- CdMgSSe (space group Pmm2): PET-OMat-S (machine-learned potential) atomic volume 26.4 Å3/atom
- Hf3ZrSn4S16 (space group P2/m): PET-MAD-S 1.6+D3(BJ) (machine-learned potential) Hill shear modulus 28.38 GPa, Hill Young's modulus E$_H$ 70.49 GPa, highest zone-center phonon frequency of the computed cell 337.2 1/cm, ZrSnS$_4$–HfSnS$_4$ mixing energy (Imma endmembers as reference) -0.561 meV per atom, Poisson's ratio (Hill) 0.242, longitudinal wave speed c$_L$ in a polycrystal 4.142 km s⁻¹
- Li4Zn3CdP4 (space group P-43m): PBE D$_{calc}$ 3.822 g/cc, mean nearest-neighbor separation 2.504 Å, cell length a 5.848 Å, mean interatomic distance between zinc and its 4 nearest neighbouring atoms 2.505 Å, mean interatomic distance between cadmium and its 4 nearest neighbouring atoms 2.618 Å
- NiIrSi$_2$ (space group Pmn2$_1$, #31), Cu$_{\mathrm{Ir}}$, Cu doping level: 12.5%: r²SCAN density of states within about 0.4 eV of the Fermi energy 0.204 states/eV per atom
- C40 niobium disilicide, (0001) slab, d$_{slab}$ = 11.0 Å: PBE (remark: doubtful: it includes the strain energy of another functional's geometry) specific surface energy 2.25 J m⁻²
- BaSeS (space group Cc), (010) surface, 9.6 Å film: HSE06@PBE theoretical smallest valence-to-conduction band gap at the same k-point 2.300 eV
- antimony telluride (space group Immm, #71), (100) slab, d$_{slab}$ = 8.6 Å: PBE (remark: doubtful: it includes the strain energy of another functional's geometry) specific surface energy 0.23 J m⁻²
- carbon, F$_{\mathrm{C}}$ in a sheet, substituted fraction x = 1/32: PW91 theoretical HOMO-LUMO gap 0.000 eV
- Ba$_3$SrCo$_4$O$_{12}$ (space group Pm, #6): MACE-MPA-0 (machine-learned potential) Hill shear modulus 25.15 GPa, Hill Young's modulus E$_H$ 67.58 GPa, Poisson's ratio (Hill) 0.343
- rhombohedral nickel carbide, (10$\bar{1}$0) slab, d$_{slab}$ = 3.9 Å: r²SCAN density of states within about 0.2 eV of the Fermi energy 1.007 states/eV per atom
- beta-gallium nitride: PBEsol+D3 (remark: doubtful: it includes the strain energy of another functional's geometry) ΔE$_f$ -0.57 eV per atom [experimental value: GaN (P63mc): formation enthalpy -37.7 kcal/mol (standard heat of formation extracted from N2 equilibrium pressure curve, equilibrium N2 pressure)]
- TaMoSSe$_3$ (space group P3m1, #156): r2SCAN+rVV10 density of states within about 0.4 eV of the Fermi energy 0.338 states/eV per atom
- HfSi2 (space group Fddd), V substituting for Hf, 1 in 12: SevenNet-l3i5 (machine-learned potential) substitution energy 0.48 eV
- PbSiGe2 (space group P3m1), neutral Pb vacancy (next to 4 Ge), 32-atom cell, from the pure elements: LAK (remark: doubtful: it includes the strain energy of another functional's geometry) E$_f$ 0.40 eV
- LaFeSi (space group P4/nmm, #129): PBEsol atomic volume 19.2 Å3/atom
- Ni3RuGeSi (space group Pmn21): PBE (remark: doubtful: it includes the strain energy of another functional's geometry) ΔE$_f$ -0.34 eV per atom